DFT results

XeF2 adsorbed on amorphous SiO2 with 4.1 OH per nm² (coverage 0.69 per nm², intact) was studied in r2SCAN+rVV10 (remark: one small patch, and a learned potential made the glass; the surface is metastable, as it has a lower form; at best metastable, as a reacted form is lower in r2SCAN+rVV10), where its shortest hydrogen bond (O-H···F, from the surface's H to the acceptor) equals 1.88 Å and its largest change in Xe-F bond length on adsorption equals 0.047 Å.

a single gas-phase pair of neutral H and Hg atoms (b = 0 trajectory on the lowest electronic state found, as a function of relative translational energy) was studied in scalar-relativistic ωB97M-V (remark: not checked against measurements), where its distance of closest approach (at 1000 eV) equals 0.2277 Å and its distance of closest approach (at 3000 eV) equals 0.1327 Å.

An O atom (bonded to 3 Ga at 1.87 to 1.92 Å) in amorphous multicomponent oxide with In, Ga and Zn cations in a mole ratio of 1:4:1 (quenched sample no. 1, free of defects) was studied in LAK on r2SCAN geometries (remark: such values missed their lab check; a learned potential made the glass), where its quadrupole coupling C_Q of ¹⁷O equals 4.35 MHz.

A vanadium-on-Zr substitution in tetragonal zirconia was studied in DD-RSH-CAM (remark: this method missed its lab check), where its highest stable charge equals 1 e and its lowest stable charge equals -3 e.

An unsupported Ø 0.43 nm nanowire with [100] axial orientation, made of copper dialuminide in I4/mcm, tetragonal (longitudinal transport at 300 K, one 6-atom Al<sub>4</sub>Cu<sub>2</sub> unit per period) was studied in RPBE on rescaled r2SCAN geometries (remark: not checked against measurements; partly reconstructed from the ideal cut), where its ballistic conductance (Fermi level shifted by -0.2 eV) equals 3.78 G₀, its ballistic conductance (Fermi level shifted by -0.1 eV) equals 2.44 G₀, its ballistic conductance (Fermi level shifted by +0.1 eV) equals 2.00 G₀ and its ballistic conductance (Fermi level shifted by +0.2 eV) equals 2.00 G₀.

the reaction Mo((CH3)3CN)2(C2H5)Cl* → Mo((CH3)3CN)2Cl* + C2H5* on Mo(110) was studied in rev-vdW-DF2 (remark: this method puts whole depositions too far uphill; a bond is so stretched that an adsorbate may be little more than its pieces), where its reaction energy (each species adsorbed separately) equals -0.48 eV.

Cleavage fracture along a (111) sheet of H_i defects in carbon in Fd-3m, cubic (H on the relaxed fracture surface, cleaved across a 1.54 Å interplanar gap, 18.24 H atoms/nm² in the plane (1 per primitive planar cell), neutral supercell) was studied in r2SCAN, where its Bader charge of H equals -0.03 e, its shortest H-C distance equals 1.103 Å, its height of H above the outermost host atom equals 1.10 Å and its magnetic moment of H equals 0.00 μB.

The reaction CH3* + H* → CH4(g) (recombinative desorption) at two neighbouring rebonded atoms at a step's foot (Si-CH3 and Si-H) on otherwise clean Si(001)-(2×1) with rebonded SB step edges (4.73 nm² surface cell) was studied in r2SCAN+rVV10 (remark: a structure isn't fully relaxed; other bonds change too; the steps were kept buckled, though a level form with spins is lower in some methods), where its zero-point correction to the reaction energy (to the separated products) equals -0.02 eV.